Simulation summary

We ran r²SCAN-D4/SMD//B3LYP-D4 on the aqueous reaction of HF with Ge(OH)₃-NH₂ (a model cluster for the oxidised surface of germanium nitride) that breaks the Ge–N bond (plus 3 explicit H2O, etchant conc. 1 M, proceeding associatively) (remark: this method missed its lab check; the change with temperature is unreliable; a structure keeps a stray imaginary mode) and found that its log10(k_Eyring/s⁻¹) per bond at 80 °C with 1 mol/L etchant is 7.5. We ran B2GP-PLYP-D3(BJ)//ωB97X-D3(BJ) on gaseous RuO2H (name: hydridodioxoruthenium) (remark: not checked against measurements) and found that its vertical ionisation energy (VIE) is 10.24 eV, its adiabatic IP (cation undergoes rearrangement) is 9.28 eV, its vertical electron affinity is 2.38 eV, its EA_adiab is 2.72 eV and its anion vertical detachment energy is 2.66 eV.